{"compound": "AsO", "space_group": "C2/c, monoclinic", "system": "pressure: 3 GPa", "method": "rev-vdW-DF2", "hole mass (harmonic mean over directions) [m_e]": 0.558}
{"compound": "Rh4CoNiAl6", "space_group": "C2/m", "method": "SOGGA11", "volume [Å³/atom]": 13.1}
{"compound": "ScGaGe", "space_group": "Cmcm, orthorhombic", "method": "DFT-PBEsol", "density [g/cm³]": 5.867, "mean distance to the nearest neighbour [Å]": 2.730, "lattice constant a [Å]": 3.933, "lattice constant b [Å]": 9.838, "lattice constant c [Å]": 5.480, "mean distance from the Ga site to its 10 nearest neighbours [Å]": 2.804}
{"compound": "R-Nb2O5", "system": "under biaxial strain of -1.5% in the (100) plane", "method": "DFT-HSE06", "longest distance from O to its first shell of neighbours [Å]": 2.212}
{"compound": "Ti3Mo2Cu", "space_group": "P-3m1", "method": "DFT-PBEsol", "formation energy [eV/atom]": -0.08}
{"compound": "ReB3", "space_group": "R-3m, rhombohedral", "method": "SCAN", "remark": "doubtful: it includes the strain energy of another functional's geometry", "formation energy [eV/atom]": -0.05}
{"compound": "La2Pt3ZnSn4", "space_group": "P-4m2, tetragonal", "method": "DFT-r2SCAN", "density of states within about 0.2 eV of the Fermi level [states/eV per atom]": 0.373}
{"compound": "InAl3P3Sb", "space_group": "Pmm2", "system": "+2% uniaxial strain along [001]", "method": "DFT (LDA)", "remark": "doubtful", "hole mass (harmonic mean over directions) [m_e]": 0.234}
{"compound": "Hf4BC3", "space_group": "Pm-3m, cubic", "system": "ε_[111] = +1.6%, uniaxial", "method": "LDA (VWN)", "density of states within about 0.2 eV of the Fermi level [states/eV per atom]": 0.269}
{"compound": "W2PdPtNi2", "space_group": "P4mm, tetragonal", "method": "DFT-PBEsol", "volume [Å³/atom]": 13.5}
{"compound": "PtAl4Si", "space_group": "P4/mmm, tetragonal", "method": "DFT-HSE06", "density of states within about 0.2 eV of the Fermi level [states/eV per atom]": 0.166}
{"compound": "HfTi5Fe4Cu2", "space_group": "I4/mmm, tetragonal", "method": "DFT-PBEsol", "density of states within about 0.4 eV of the Fermi level [states/eV per atom]": 0.818}